DFT results

* a Si dangling bond (backed by three N) with P in place of the Si near the interface of Si3N4 on the polar faces of Al0.25Ga0.75N, 5.1 Å into the amorphous Si3N4 from interface 2, the N face, (000-1), of Al0.25Ga0.75N against Si3N4: HSE06 (remark: one site in one model) total spin magnetization in charge state -2 0.00 Bohr magnetons, nearest-neighbor distance of the P atom, to N, charge state -2 1.735 Å, q_IAO(P), charge state -2 0.36 e
* rutile SnO2 (space group P42/mnm), interstitial Mg, charge +2, no free-carrier scattering, 1e20 defects/cm³: r2SCAN + T-matrix and Boltzmann transport (remark: this method missed its lab check on dopants that give free carriers; the defect's scattering is probably a little low) avg. phonon-defect relaxation rate 1/τ_def (f = 1.5 THz) 2.3 ns⁻¹, avg. phonon-defect relaxation rate 1/τ_def (f = 2 THz) 8.9 ns⁻¹, avg. phonon-defect relaxation rate 1/τ_def (f = 3 THz) 81 ns⁻¹, avg. phonon-defect relaxation rate 1/τ_def (f = 4 THz) 94 ns⁻¹, avg. phonon-defect relaxation rate 1/τ_def (f = 6 THz) 110 ns⁻¹, avg. phonon-defect relaxation rate 1/τ_def (f = 8 THz) 130 ns⁻¹
* hydroxylated m-HfO2(-111) surface with 2.3 nm⁻² terminal and 2.3 nm⁻² bridging OH, reaction O-BCl2* + H2O → O-BCl(OH)* + HCl (co-reactant's ligand exchange; following O-H* + BCl3 → O-BCl2* + HCl; the grafted B is bonded to two O of the surface), simulation box cross-sectional area: 1.31 nm2: RPBE//r2SCAN+rVV10 (remark: r2SCAN+rVV10 missed its lab check on barriers; other bonds change too; the barrier may be largely the molecule's release from another site; the reference surface relaxed to a lower form) reverse barrier from the adsorbed products 0.61 eV
* near-interface In vacancy at Al2O3 on In-terminated InP(001), depth 3.5 Å into InP from interface 1 (top cation-terminated InP(001)/Al2O3 interface), bonded to 4 P: HISS (remark: one site in one model; one charge is only metastable; the defect moves or rebonds away from this site; includes a wider rearrangement of the stack; the same calculation in HSE06 missed its lab check) 0/-1 trap level above the InP valence band edge 1.72 eV
* a bilayer of WSiGeN4 (N-Si-N-W-N-Ge-N from the bottom) on WSiGeN4 (N-Ge-N-W-N-Si-N from the bottom) sliding from AbBcBbA BcCaCcB to AbBcBbA CaAbAaC stacking, sites lettered from the bottom, anions in capitals: LDA (remark: not checked against measurements) 2D stiffness coefficient C11 of a single layer 531.0 N/m, 2D stiffness coefficient C12 of a single layer 160.5 N/m
* surface reaction CH2N_ads → CH2_ads + N_ads on NiSi(010) terminated by both Ni and Si atoms (axis convention b < a < c): rev-vdW-DF2 (remark: this method missed its lab check) E_TS − E_IS, with the adsorbed reactant as initial state 1.33 eV
* reaction Rh(acac)(cod)* → Rh(cyclo[CH2CH2CHCHCH2CHCHCH])(acac)* + H* on Rh(100), acac: acetylacetonate, cod: 1,5-cyclooctadiene: rev-vdW-DF2 (remark: this method puts whole depositions too far uphill) surface reaction energy ΔE, each adsorbate in its own cell -0.25 eV
* an SnS-type monolayer of SnGeSeTe (Ge and Te above, Sn and Se below), in a form with no polar shift, on the polar form's lattice: LDA (remark: not checked against measurements) total-energy difference E − E(polar) 2.44 meV per 4-atom cell
* amorphous In-Ga-Zn oxide (In:Ga:Zn = 1:3:6), Zn atom (neighbours O at 1.86 and 1.86 Å; H at 1.58 Å; nearest metal Zn at 2.99 Å; 1.58 Å from the defect) at an O vacancy holding one H (charge +1; as H on metal; the missing O was bonded to 1 Ga and 3 Zn; nearest metals Zn at 1.7 Å, Zn at 2.1 Å, Ga at 2.7 Å, Zn at 2.7 Å and Ga at 3.5 Å): r2SCAN ΔSCF (remark: not checked against measurements; a learned potential made the glass; without the cell's charged background, about 0.2 eV higher per unit of positive charge) ΔE_B(Zn 2p) with respect to the pristine-film Zn average 0.69 eV
* beta-gallia, substitutional rhenium impurity at the gallium site, charge +3, spin 1/2, on the Ga site with 6 O at a mean 2.00 Å, about Cs symmetry, nucleus: O with 1 Re at 1.88 Å and 2 Ga at 1.92 to 2.13 Å, 1.88 Å from the atom with the most spin, mean of 2 alike: HSE06 ¹⁷O A_iso -0.70 MHz, axial component of the ¹⁷O hyperfine tensor, (A∥ − A_iso)/2 -12.4 MHz, quadrupolar coupling constant χ of oxygen-17 -2.30 MHz, EFG asymmetry parameter η 0.21, spin density integrated over the atom's Voronoi cell 0.062 electrons, net p-electron spin within the atom's projector augmented-wave sphere 0.030 electrons
* loss of one H atom from adsorbed Mo(CH2CHCH2)4 to the Mo(110) surface, leaving Mo(CH2CHCH2)3(CH2CHCH)* and H*, at a CH2CHCH2 precoverage of 2.9 per nm², slab area 1.75 × 10⁻¹⁴ cm² per cell: optB88-vdW//rev-vdW-DF2 (remark: the same calculation in rev-vdW-DF2 missed its lab check on clean surfaces' barriers; the layer rearranges into a higher form than its reference, and a lower one may exist; the search may have missed a lower arrangement of the layer; a lower path may have been missed; any barrier to entering the layer is left out) transition-state energy referenced to the vapor-phase reactant -0.40 eV
* nitrogen on the oxygen site near the interface of a-HfO2 on a-InGaZn4O7, 0.8 Å into the amorphous InGaZn4O7 from interface 2, at a site bonded to 1 Hf + 1 In + 2 Zn, Fermi level at the VBM of amorphous InGaZn4O7, against N2 molecules and O2 molecules: HISS (remark: one site in one model; includes a wider rearrangement of the stack; not converged with the cell's size; not checked against measurements) defect formation energy E_f for q = +4 -6.31 eV, defect formation energy E_f for q = +3 -3.18 eV, defect formation energy E_f for q = +2 -0.83 eV
* HfO2/SiO2 on Si0.5Ge0.5(001) strained to Si, model's 22 O atoms bonded to two Si in the amorphous SiO2 on the channel's lower face in a stack: PBEsol on HSE06 geometries (remark: atoms' shifts narrowly missed their lab check; one small model of the interface; the alloy is an ordered stand-in; includes this model's interface dipole) average initial-state O 1s core-level shift relative to the mean binding energy inside the amorphous SiO2 on the top surface of the channel 0.03 eV, minimum initial-state O 1s core-level shift relative to the mean binding energy inside the amorphous SiO2 on the top surface of the channel -0.61 eV, maximum initial-state O 1s core-level shift relative to the mean line inside the amorphous SiO2 on the upper face of the channel 0.70 eV
* an extra Nb atom in hydrogenated amorphous silicon nitride (SiN:H) with 20% H, mean over cells' lowest sites: HSE06 on r2SCAN geometries (remark: not checked against measurements; the glass is a bond-switching model) transition level ε(+2/+1) measured from the VBM 1.58 eV, transition level ε(+1/0) measured from the VBM 2.59 eV
* ScAl (space group Pm-3m, no. 221), lanthanum diffusion by exchange with a vacancy, replacing scandium, with a scandium-site vacancy as its partner: RPBE on r2SCAN geometries (remark: the same calculation in r2SCAN missed its lab check; the whole cell distorts, so it may depend on the cell's size; may not be converged with the cell's size; an upper bound) Q at fixed vacancy concentration 1.39 eV
* quartz (silicon(IV) oxide) (space group P3_221, no. 154), complex of a substitutional carbon impurity at the oxygen site and potassium in an interstitial position, charge +1, spin 1, about C1 symmetry, nucleus: O with 2 Si at 1.61 to 1.62 Å, 2.71 Å from the atom with the most spin: HSE06 net p-electron spin within the atom's projector augmented-wave sphere 0.032 electrons
* Si2CN4 (silicon carbodiimide nitride) (space group Aea2, no. 41), substitutional manganese impurity at the silicon site: r²SCAN m_loc(Mn), q = -1, PAW-sphere projection 3.55 Bohr magnetons, m_loc(Mn), q = -2, PAW-sphere projection 4.34 Bohr magnetons
* the reaction CH3C(CH)O* → CH3C(C)O* + H* on Pt(111): harmonic transition-state theory on rev-vdW-DF2 (remark: this method missed its lab check on barriers) log10 of the forward rate constant in s⁻¹ at 200 °C 7.3, log10 of the forward rate constant in s⁻¹ at 300 °C 8.5, log10 of the forward rate constant in s⁻¹ at 400 °C 9.3, log10 of the reverse rate constant in s⁻¹ at 300 °C, per site at unit coverages 4.9
* diamond-cubic germanium (space group Fd-3m, no. 227), substitutional cadmium impurity, at the measured lattice, charge 0, spin 1, about C3v symmetry, nucleus: Ge with 4 Ge at 2.41 to 2.45 Å, 2.41 Å from the atom with the most spin, mean of 3 alike: r2SCAN on HSE06 geometries (remark: probably depends on the cell's size; sensitive to the k-mesh; the isotropic part lacks core polarization) ⁷³Ge isotropic HF parameter a 0.38 MHz, ⁷³Ge axial hyperfine parameter b (defined by A∥ = a + 2b) -0.27 MHz
* hydroxylated α-phase Al2O3(0001) at 15.3 bridging OH per nm², reaction O-H* + BF3 → O-BF2* + HF (first ligand exchange), simulation box cross-sectional area: 1.37 nm2: r2SCAN+rVV10 (remark: this method missed its lab check on barriers; a higher saddle may lie on the way) E_a (from the adsorbed state) 1.26 eV, E(TS) − E(separated reactants) -0.30 eV, reverse barrier from an intermediate 0.95 eV, overall barrier for reaction and desorption, taken as the largest uphill energy difference from any earlier to any later state 1.39 eV
* gas-phase dissociative ionization e⁻ + ScH(NMe2)2 → ScH(NMe2) + NMe2⁺ (rearranged) + 2 e⁻: ωB97M-V//ωB97X-D3(BJ) (remark: not checked against measurements) thermochemical threshold E_th(0 K) 9.58 eV
* zinc-blende GaP (space group F-43m), O on P's site next to a vacancy of Ga, charge -1, spin 1/2, about C1 symmetry, nucleus: P with 4 Ga at 2.36 to 2.41 Å, 3.97 Å from the atom with the most spin: HSE06 (remark: the isotropic part lacks core polarization) A_iso(³¹P) 36.5 MHz, b(³¹P) (A∥ = a + 2b) 15.9 MHz
* c-boron nitride, substitutional silver impurity at the boron site: DD-RSH-CAM (remark: less sure for a partly filled d or f shell) transition level ε(-1/-2) measured from the VBM 4.04 eV, transition level ε(-1/-2) measured down from the CBM 2.50 eV
* Zn substituting for Al at the coincidence interface of Al-terminated θ-CuAl2(001) with two sheets of graphene, most compressed Al site, substitutional, solute density 1 per 1.08 nm², matching ratio 3:20 surface cells, θ = 15°, graphene strain of 3.5% and -0.4%: r2SCAN+rVV10 (remark: not checked against measurements; an idealized interface, with no sites tried inside the graphene) energy of the segregated solute minus that of the solute on a substitutional site in bulk CuAl2 -0.04 eV